crystal; symmetry; case; functional; calculated band gap Eg [eV]
tetragonal CrRh; P4/mmm; -; r²SCAN+SOC; 0.0
triclinic CCsN4O2; P-1; -; GGA-PBEsol; 1.3
tetragonal Fe5NiPd3Pt; P4mm; -; HSE06; 0.0
hexagonal B6CrHf2 (10-10); P6/mmm; 4.6 Å thick film; HSE06; 0.0
Cr5Mn; -; (100) film, about 13 Å thick ({100} on the underlying cubic axes), with Ti for the outermost Cr; PBEsol+DMFT; 0.0
tetragonal AgPrSb2; P4/nmm; -; HSE06; 0.0
Na3H2I; Immm; (100) surface, 8.6 Å film; r²SCAN; 4.2
monoclinic MnS4Ti; P2/m; two-dimensional structure, 1L; HSE12s; 0.0